Computed values

With DFT-r2SCAN, we obtain for the V_Pt–S complex in platinum dialuminide (Fm-3m) (S next to 8 Al) a vibrational energy ħω of S in the fixed host (lowest of three modes) of 18 meV, a vibrational energy ħω of S in the fixed host (middle of three modes) of 18 meV and a vibrational energy ħω of S in the fixed host (highest of three modes) of 18 meV.